Simulation summary

1. CdZn5Te6 [P3m1]: DFT (r2SCAN) wavenumber of the lowest-lying optical phonon at the Brillouin zone centre (negative if imaginary) 23.60 cm⁻¹, mean phonon thermal conductivity κ_ph at a temperature of 300 K 7.123 W m-1 K-1, κ_L perpendicular to c at 300 K 8.130 W m-1 K-1, isotopically pure lattice thermal conductivity κ_pure at 300 K, averaged over x, y and z 7.340 W m-1 K-1
2. CuPtSb [F-43m]: DFT (LDA) wavenumber of the lowest-lying optical phonon at the Brillouin zone centre (negative if imaginary) 140.2 cm⁻¹
3. VRu2Zn [P4/mmm], pressurized to 8 GPa: hybrid DFT (HSE06) wavenumber of the lowest-lying optical phonon at the Brillouin zone centre (negative if imaginary) 117.1 cm⁻¹
4. TiIrRhPt [Pmmm], -3% uniaxial strain along [100]: PET-OMAD-S (machine-learned potential) wavenumber of the lowest-lying optical phonon at the Brillouin zone centre (negative if imaginary) 121.6 cm⁻¹